According to r²SCAN+D3(BJ)-ATM, MoReS2Te2 [Imm2] has a density of states within about 0.4 eV of the Fermi level of 0.386 states/eV per atom.

According to DFT-PBEsol, ThPt2Si2 [Immm] (under -1.2% of biaxial strain in the (100) plane) has a density of states within about 0.4 eV of the Fermi level of 0.517 states/eV per atom.